{"compound": "α-silicon nitride", "space_group": "P31c, #159", "system": "Li-for-Si substitution, Wyckoff position 6c, coordinated by 4 N at an average distance of 1.74 Å", "method": "r2SCAN meta-GGA", "remark": "this charge state isn't settled", "d_min(Li–N), q = +3 [Å]": 2.00, "Li off-site displacement, q = +3 [Å]": 2.12, "d_min(Li–N), q = +2 [Å]": 1.99, "Li off-site displacement, q = +2 [Å]": 1.91, "d_min(Li–N), q = 0 [Å]": 1.89, "Li off-site displacement, q = 0 [Å]": 1.23}
{"compound": "wurtzite gallium(III) nitride", "system": "Li in an interstitial position", "method": "HSE06 hybrid DFT", "d_min(Li–N), q = +1 [Å]": 1.94}